First-principles data

amorphous multicomponent oxide with In, Ga and Zn cations in a mole ratio of 1:2:1, O atom (bonded to 3 Ga; 3.76 Å from the defect) at interstitial H (charge -1; as a hydroxyl; nearest metals In at 2.7 Å, In at 2.9 Å, Ga at 3.1 Å, Ga at 3.2 Å and In at 3.2 Å) by LAK on r²SCAN geometries (remark: such values missed their lab check; a learned potential made the glass; metals trap two of the electrons, and in HSE06 such forms are almost never as stable as charge +1; includes a lasting rearrangement of the glass) => NQCC C_Q for ¹⁷O 4.57 MHz
clean Mo(110), surface Mo atom (bonded to 10 Mo, and to N and Si of the adsorbate; 0.1 Å above the adsorbate-free surface's top heavy atom; one of 2 alike) beside intact adsorbed SiH2(NEt2)2, surface concentration Γ = 0.65 nm⁻² by r²SCAN on r²SCAN+rVV10 geometries (remark: at best metastable, as a reacted form is lower) => ground-state QTAIM charge of Mo 0.21 e, q$_{Bader}$(Mo) with the core hole (hole charge included) -0.24 e
F/NH-terminated β-Si$_3$N$_4$(0001) (6.0 F/nm², 6.0 NH/nm²) after adsorption of 2.7 HF/nm², reaction HF(g) → HF(surface, split or whole), lateral cell area of 1.50 nm² by RPBE//r²SCAN+rVV10 (remark: not checked against measurements; a rebuilt layer, which a real surface needn't reach) => average reaction energy from 1.3 per nm² to this coverage -0.65 eV
diamond-cubic Ge (Fd-3m), Cd on Ge's site, at the measured lattice, charge -1, spin 1/2, about Cs symmetry by HSE (remark: probably depends on the cell's size; sensitive to the k-mesh) => sum of Cd atomic spin populations 0.09 electrons, sum of Ge atomic spin populations 0.92 electrons
zirconium (Zr) (P6$_3$/mmc, No. 194), substitutional Na atom ($\mathrm{Na_{Zr}}$) by optB86b-vdW on r²SCAN geometries (remark: not checked against measurements) => dissolution energy of Na, referenced to bulk Na 1.62 eV
uncovered (110) surface of SnO$_2$ with the rutile structure, ordered monolayer of the alcohol C4H10O (R-OH → RO* + H*, R = butyl, H* on a surface anion), grafting density 2.33 molecules/nm², 1 per simulation cell by BEEF-vdW on rev-vdW-DF2 geometries (remark: not checked against measurements; sensitive to the slab's thickness) => energy change per molecule on reaction of the gas with the uncoated surface (negative if energy is released) -1.63 eV
a-Ga-Zn-O (cation ratio Ga:Zn = 5:1), O atom (bonded to 2 Ga and 1 Zn; 3.13 Å from the defect) at an O vacancy (charge 0; the missing O was bonded to 3 Ga; nearest metals Ga at 1.5 Å, Ga at 1.5 Å, Ga at 2.4 Å, Ga at 2.9 Å and Ga at 3.3 Å) by r²SCAN (remark: not checked against measurements; a learned potential made the glass; with the core hole its sign may differ) => initial-state O 1s core-level binding energy shift relative to the O average in the defect-free film -0.22 eV, ΔE$_B$(O 1s, initial state) with respect to the same site in the defect-free cell 0.03 eV
Ga vacancy-H complex in the near-interface region of coherent Al$_{0.25}$Ga$_{0.75}$N on (0001) GaN, 4.2 Å into the Al0.25Ga0.75N from interface 1, the Ga face, (0001), of GaN against Al0.25Ga0.75N by HSE (remark: one site in one model) => total spin magnetic moment (q = -1) 1 μ_B, length of the shortest bond formed by the H atom, with N, charge state -1 1.027 Å, IAO charge of the H atom, charge state -1 0.32 e, Hirshfeld spin on the main spin-bearing atom, N, q = -1 0.73 μ_B
Al(CH$_3$)$_3$/Al-terminated Al$_3$Ta(110) with an I precoverage of 5.7 nm⁻², simulation cell of 1.4 nm² in the surface plane by RPBE//rev-vdW-DF2 (remark: the same calculation in rev-vdW-DF2 missed its lab check on clean surfaces; the layer rearranges into a higher form than its reference, and a lower one may exist; it may split as it lands; an adsorbed state may be short-lived; it binds differently on the clean surface) => adsorption energy difference from the bare surface (positive if weaker) 0.69 eV
hydroxylated hexagonal La2O3(0001), with 10.0 OH per nm², surface O atom (bonded to H and 2 La; accepting an H bond from O; 0.1 Å below the adsorbate-free surface's top heavy atom) beside reacted SiH2I2 (split into H2ISi (on O) and I (on La)), coverage 0.83 per nm² by PBEsol ΔSCF on r²SCAN+rVV10 geometries (remark: its lab check passed, but had no case like this; one of several forms of this termination; the surface is metastable, as it has a lower form; other products may be lower; a little less sure, as it converged slowly) => binding energy E$_b$ of the oxygen 1s level with respect to the vacuum level of the surface without adsorbates (calibrated to one measured line) 534.48 eV
hydroxylated anatase TiO$_2$(001) surface (4.7 terminal OH/nm²), surface Ti atom (bonded to 5 O, and to N of the adsorbate; 1.5 Å below the adsorbate-free surface's top heavy atom) beside intact adsorbed SiMe2(NMe2)2, surface concentration Γ = 0.78 nm⁻² by r²SCAN on r²SCAN+rVV10 geometries (remark: the real surface's full reconstruction is left out; at best metastable, as a reacted form is lower) => ground-state QTAIM charge of Ti 2.31 e
NH-terminated TiN(111) (1 ML of NH on the sites of the next N layer), Al atom (bonded to O and 2 C, and to N of the surface) of intact adsorbed AlMe2(OiPr), surface concentration Γ = 1.08 nm⁻² by r²SCAN+rVV10 (remark: an idealized termination) => length of the Al–O bond 1.77 Å, shortest Al–C bond 1.99 Å, max. Al-C bond distance 2.00 Å, r(Al_ads–N_surf) 1.98 Å, height above the topmost non-hydrogen atom of the adsorbate-free surface 2.1 Å